Computed values

Within r2SCAN+rVV10, F8Hg3O2Ta2 (P-1) is found to have a total magnetic moment per atom of 0.00 μB per atom.
Cl5Li3NbO (Cmmm) was studied in r2SCAN+rVV10, where its total magnetic moment per atom equals 0.00 μB per atom.
Within r2SCAN, BiCs2F6Tl (I4/m) is found to have a total magnetic moment per atom of 0.00 μB per atom.
Within r2SCAN, AgF6KMg2 (P4/mmm) is found to have a total magnetic moment per atom of 0.00 μB per atom.
CuGeSc (P-62m) was studied in r2SCAN+rVV10, where its total magnetic moment per atom equals 0.00 μB per atom.
Within r2SCAN, Hf2NaS4 (P2/m) is found to have a total magnetic moment per atom of 0.00 μB per atom.
AgAuZn2 (Fm-3m) was studied in r2SCAN, where its total magnetic moment per atom equals 0.00 μB per atom.
Within HSE06, Br2HK (I4/mcm) is found to have a total magnetic moment per atom of 0.00 μB per atom.
Within r2SCAN, Ba2O8SiTi2 (Pna2_1) is found to have a total magnetic moment per atom of 0.00 μB per atom.
Within r2SCAN+rVV10, Ba3ClGaS4 (I4/mcm) is found to have a total magnetic moment per atom of 0.00 μB per atom.
Within r2SCAN, B2CIr2Pa (I4/mmm) is found to have a total magnetic moment per atom of 0.11 μB per atom.
Within HSE06+D3, AgCl6Cs2Sc (Fm-3m) is found to have a total magnetic moment per atom of 0.00 μB per atom.